BaGa5Si3 (P2_1/m, monoclinic) was studied in r²SCAN, where its density equals 4.83 g/cc, its E_hull (compound itself excluded from the hull) equals 40 meV/atom, its E_coh per atom equals 3.60 eV per atom and its electronic DOS g(E_F) equals 0.09 per eV per atom. LiY2VN4 (P2_1, monoclinic) (no spin) was studied in r²SCAN, where its density equals 4.40 g/cc and its E_coh per atom equals 5.59 eV per atom. Ba3LaCuAs4 (P2_1/m, monoclinic) was studied in r²SCAN, where its net magnetization equals 0.00 Bohr magnetons per atom. Within r²SCAN, the ZrTiCr2Ge2(120) surface (Pmn2_1, orthorhombic) is found to have a work function of 4.43 eV. Within r²SCAN, the Rh3CuAl4(104) surface (P4/mmm, tetragonal) is found to have a surface formation energy of 1.77 J/m². the copper(I) vanadate(213) surface (I-42m, tetragonal) was studied in r²SCAN (remark: perhaps lowered by a distortion), where its surface formation energy equals 0.51 J/m². Within r²SCAN, RuIrSn6 (C2/m) is found to have a cell volume per atom of 21.9 A^3/atom. Within r2SCAN+rVV10, BaYAuTe3 (Cmcm, orthorhombic) is found to have an enthalpy of formation of -1.45 eV per atom.